First-principles data

Within DFT (r2SCAN), interstitial O in amorphous In-Ga-Zn oxide (In:Ga:Zn = 1:4:1) (at a site where it rests at charge 0 as a peroxide ion, with O bonded to Ga at 1.92 Å, Ga at 1.95 Å, and O bonded to Zn at 2.07 Å, In at 2.25 Å) (remark: a learned potential made the glass; not checked against measurements, and a related check on crystals missed; one site in one model) is found to have a transition level above valence band (0/-2) of 0.90 eV.

Within r2SCAN+rVV10 on rescaled r2SCAN geometries, a Cᵢ center in titanium disilicide (TiSi₂) (Fddd, orthorhombic) (p(CH₄) = p(H₂) = 1 bar, assuming no compound formation) (remark: not checked against measurements) is found to have a log10 of the solubility in C atoms per host atom (100 °C) of -32.4, a log10 of the solubility in C atoms per host atom (400 °C) of -15.6 and a log10 of the solubility in C atoms per host atom (800 °C) of -7.5.

Within HSE06 on r2SCAN+rVV10 geometries, perovskite-type SrTiO₃ ((001) epi layer, fully strained to SrRuO₃, sp. gr. C1c1) (remark: not checked against measurements; its symmetry isn't settled) is found to have a computed band gap of 3.52 eV.

a freestanding HfO₂ membrane with (110) faces and 2 cation layers, derived from the centrosymmetric Pbcn polymorph (Miller indices referred to a 4.9 × 5.7 × 5.2 Å cell, clean surface) was studied in one-shot HSE06 on r2SCAN+rVV10 orbitals and geometries (remark: this method missed its lab check; the k-mesh can miss a band edge), where its ionisation energy (from the bulk band edge, mean of both faces) equals 7.87 eV.

Within r2SCAN+rVV10, polar orthorhombic ZrO₂ (space group 29) with cation-site Sr at 3.12% and compensating O vacancies on 1.56% of the O sublattice (coherent with the (001) plane of the polar phase at 0% biaxial strain, in its own most stable orientation, one SQS supercell (Zr₃₁SrO₆₃)) is found to have a volume per cation site of 34.15 Å³ and a mean in-plane stress (positive if tensile) of 0.0 GPa.

Within HSE06-D3(BJ)//r2SCAN+rVV10, the reaction [C4H9O3P]H* + MoCl5 → [C4H9O3P]MoCl4* + HCl at a full inhibitor layer of butylphosphonic acid (bound by BuPO3H2 + OH* → PC4H10O3* + H2O; 1.4 per nm²), less one molecule per cell, on amorphous WO₃ slab with a surface OH density of 4.1 per nm², modeling the native oxide on tungsten (A = 1.46 nm² per cell) (remark: not checked against measurements; from a constrained structure, not a true saddle; one patch of a glass that a learned potential made; the true top may be higher) is found to have a transition-state energy (relative to the separated reactants) of -0.63 eV and an activation barrier (from the adsorbed state) of 0.69 eV.

Within ωB97X-D3(BJ), the transition state of the gas-phase reaction CoCp(CO)2 + Si(CH3)(OSiH3)3 → Co(CH3)(CO)2 + Si(OSiH3)3(cyclo[CHCHCHCHCH]) (triplet path; second reactant: a molecular model of a methyl; surface modeled: a low-k organosilicate) is found to have a Co-C distance (breaking bond) of 2.18 Å, a Co-C Mayer bond order (breaking bond) of 0.92, a Si-C distance (breaking bond) of 2.76 Å, a Si-C Mayer bond order (breaking bond) of 0.22, a Co-C distance (forming bond) of 2.08 Å and a Co-C Mayer bond order (forming bond) of 0.72.

An ordered monolayer of the thiol C11H24S (R-SH → RS* + ½ H2, R = undecyl) on bare (100)-oriented copper surface (coverage 5.26 molecules nm⁻², 2 per surface cell) was studied in BEEF-vdW on rev-vdW-DF2 geometries (remark: not checked against measurements; without the metal adatoms that real thiolates bind), where its reaction energy per molecule (from the uncoated surface and the gas, negative if favourable) equals -1.74 eV.

HfCl₄* on diamond(100)-2×1 with singly H-terminated dimer atoms (undissociated, 0.99 molecules/nm²) was studied in HSE06-D3//r2SCAN+rVV10 (remark: not checked against measurements), where its adsorption energy (negative if bound) equals -0.49 eV.

Within rev-vdW-DF2, the band of the Si-O stretch of O bonded to Hf and Si (mixed with the antisymmetric Hf-O stretch of O bonded to Hf and Si; the lower in wavenumber of 2 such; one mode per cell) at the reacting site after the step Hf-O-H* + SiCl4 → Hf-O-SiCl3* + HCl (earlier: HfCl4 binds at O-H and loses Cl as HCl, then H2O replaces the grafted group's Cl with OH, releasing HCl (three times)) on α-cristobalite SiO₂(101) surface with 4.9 single silanol groups per nm² (in-plane cell area of 1.6 nm²) (remark: not checked against measurements; the product may have lower forms) is found to have an infrared intensity (per cell, field normal to the surface) of 250 km/mol.

An In atom (bonded to 6 O; 3.74 Å from the defect) at an O vacancy holding two H (charge +2; as one H on metal and a hydroxyl; the missing O was bonded to 2 In and 2 Zn; nearest metals In at 2.0 Å, Zn at 2.2 Å, In at 2.4 Å, Zn at 2.7 Å and Zn at 3.1 Å) in amorphous In-Ga-Zn oxide (In:Ga:Zn = 3:1:1) was studied in HSE06 on r2SCAN geometries (remark: such values missed their lab check, which had only other elements; a learned potential made the glass), where its quadrupole coupling C_Q of ¹¹⁵In equals -288 MHz.

The etch step CH3F(g) → CH3 (on 1 O) + F (on 1 Ti) (CH3F breaking its C-F bond) on clean rutile TiO₂(110) surface (surface area of 1.15 nm² per cell) was studied in transition-state theory on RPBE//r2SCAN+rVV10 (remark: not checked against measurements; sensitive to the slab's thickness), where its log10 of the rate of crossing the barrier in s⁻¹ (from the gas at 1 Torr, per free site, 25 °C) equals -32.4, its log10 of the rate of crossing the barrier in s⁻¹ (from the gas at 1 Torr, per free site, 250 °C) equals -17.9 and its log10 of the rate of crossing the barrier in s⁻¹ (from the gas at 1 Torr, per free site, 600 °C) equals -9.9.

A F_C center in 4H-silicon carbide (4H polytype, charge 0, spin 1/2, on the quasi-cubic site of C, about Cs symmetry, nucleus: Si with 4 C at 1.87 to 1.89 Å, 3.33 Å from the atom with the most spin) was studied in DD-PBE0 on HSE06 geometries, where its net spin on the atom (in its Voronoi cell) equals 0.019 electrons.

Within DFT (r2SCAN), the Σ53 (6-41)[11-2] symmetric tilt grain boundary in bcc Mo is found to have a shortest Mo-Mo distance of 2.38 Å.

Within RPBE//rev-vdW-DF2, the reaction CCHCHCHCC* → CCCHCHCC* + H* on Al/Ni-terminated NiAl(110) (remark: not checked against measurements) is found to have a reaction energy (each species adsorbed separately) of 0.47 eV.

the reaction 3 Rh(acac)3(g) + 4 SiH4(g) → Rh3Si4(s) + 9 CH3CCH(g) + 63/8 CH2CO(g) + 9/4 CO2(g) + 8 H2(g) + 45/8 H2O(g) (acac: acetylacetonate) was studied in ωB97M(2) with measured sublimation enthalpies and rev-vdW-DF2's formation energy of the solid (remark: the same calculation in ωB97M-V missed its lab check), where its reaction enthalpy at 298 K equals 18.95 eV.